DFT results

VMoSi2 (Pmm2); LDA; formation energy from the elements -0.33 eV atom⁻¹
VGeS4 (#109); MACE-MPA-0 (machine-learned potential); formation energy from the elements -0.37 eV atom⁻¹
lithium aluminum germanide (LiAlGe) (#216); r²SCAN; formation energy from the elements -0.37 eV atom⁻¹
Zr-Ti-Pt compound ZrTiPt (#107); GGA-PBEsol; formation energy from the elements -0.70 eV atom⁻¹
AgInS2 (P-4m2); r2SCAN+SOC; formation energy from the elements -0.58 eV atom⁻¹
TlGeP (P3m1); LDA; formation energy from the elements 0.13 eV atom⁻¹
cesium rubidium lead bromide (CsRb3Pb4Br12) (#6); MACE-MPA-0 (machine-learned potential); formation energy from the elements -1.45 eV atom⁻¹
RbKCa2Sb2 (P4mm); GGA-PBEsol; formation energy from the elements -0.80 eV atom⁻¹
Cs2CdSeS (#46); rev-vdW-DF2; formation energy from the elements -1.09 eV atom⁻¹
LiZnNO4 (#82); GGA-PBEsol; formation energy from the elements -0.96 eV atom⁻¹
V-Cr-Co-Al compound VCr2Co6Al3 (#71); r2SCAN+rVV10; formation energy from the elements -0.31 eV atom⁻¹
Sn5Ge4Si3 (P3m1); PET-OMAD-S (machine-learned potential); formation energy from the elements 0.11 eV atom⁻¹